Simulation summary

According to HSEsol, MgCdZnS3 [P3m1, trigonal] ((0001) biaxial strain, ε = -3.6%) has a calculated VBM–CBM gap of 2.6 eV.
At the DFT-HSE06 level, Mg2SbN [R-3m, rhombohedral] (cell parameters taken from Mg2BiN) shows a calculated VBM–CBM gap of 0.0 eV.